DFT results

Ta16Au3Ge3C8 (space group Imm2) by r²SCAN -> calculated electronic band gap 0.00 eV
ZrTiCu2GeSi (space group I4mm, #107) by r²SCAN -> G 88 GPa, elastic modulus (E) 221 GPa
GdHf16V(CN2)9N18 (space group Cm, #8) by HSE06 -> calculated electronic band gap 1.38 eV
Fe3Zn (space group P42/mcm, #132) by r²SCAN -> weighted surface energy of the Wulff shape 1.96 J/m2, equilibrium crystal shape (ECS) flatness 1, particle elongation (Gibbs–Wulff construction) 1.11, sphericity Ψ of the equilibrium particle shape 0.95, E_form (5 nm NP) 0.197 eV per atom